Computed values

According to Meep, on r²SCAN+rVV10, NaZnSb2 in Pmmn, No. 59 has a wire-grid extinction ratio at 193 nm of 7.9 dB and a wire-grid transmittance at 193 nm of 26 %.
At the r²SCAN+U level, Fe7Ti3O15 in Cc, No. 9 shows a volume of 10.4 Å³ per atom.
At the r2SCAN meta-GGA level, Cr6O11 in P-1, No. 2 shows a density of 4.98 g/cm³, an energy above competing phases of 8 meV/atom and a cohesive energy of 5.32 eV/atom.
According to r2SCAN meta-GGA, Cd4Se3S in R3m, No. 160 has a bulk modulus of 53 GPa.